DFT results

With DFT (r2SCAN), we obtain for AgPd$_{2}$Se$_{3}$ in P-3m1 a magnetization M of 0.00 μ_B/atom. Calculations on V72AlGe23N24 in Fmm2 with DFT (r2SCAN) (remark: the magnetic order is undecided) yield a magnetization M of 0.01 μ_B/atom.